Simulation summary

* Al2CS (space group I-42d, tetragonal): r2SCAN high-frequency dielectric constant ε_∞ (r2SCAN) 6.02
* löllingite (FeAs2), start: r²SCAN: G0W0's levels and their symmetry (from r2SCAN, with HSE06's spin-orbit coupling) G0W0 class margin 1.48 eV, E_inv (G0W0, negative for inverted bands) 1.48 eV
* Ca2AgZn3 (space group Cm, monoclinic): r2SCAN bulk modulus K 52 GPa
* Ga8BiSb7 (space group F-43m, cubic): r2SCAN+rVV10 bulk modulus K 54 GPa